amorphous SiO2 surface with an OH density of 4.1 nm⁻², full inhibitor layer of imidazole (bound by imidazole → imidazole*), grafting density 4.8 molecules/nm², 1.45 nm² simulation cell by transition-state theory on ωB97M-V//r²SCAN+rVV10 (remark: r2SCAN+rVV10 missed its lab check on layers' densities and losses; one patch of a glass that a learned potential made; the slab has a lower form; this layer may not form) => log10 of the rate constant of molecular desorption in s⁻¹ (150 °C) 7.8, log10 of the rate constant of molecular desorption in s⁻¹ (250 °C) 9.6, log10 of the rate constant of molecular desorption in s⁻¹ (350 °C) 10.7, log10 of the rate constant of molecular desorption in s⁻¹ (450 °C) 11.6